Simulation summary

Cu2ZnSnSe4 in I-42m, V substituting for Cu, 1 in 8 by r2SCAN+D3(BJ)-ATM (remark: doubtful: the moment doesn't fit the electron count, so bands are partly filled on this k-mesh) => net spin moment of the cell 2.886 μB, largest spin moment on one atom 2.341 μB
wurtzite GaN in P63mc, Se substituting for Ga, 1 in 18 by PBEsol => net spin moment of the cell 1 μB, largest spin moment on one atom 0.306 μB